Simulation summary

Calculations on Al substituting for Ta in TaS2 [R-3m] (1 in 8) with GAM (remark: doubtful: it includes the strain energy of another functional's geometry) yield a substitution energy E<sub>sub</sub> of 0.8 eV.

Calculations on the CN(0 1 0) surface [Pnnm, No. 58] (film thickness 15.8 Å) with HSE (remark: doubtful) yield an E<sub>vac</sub> − E<sub>F</sub> of 4.2 eV.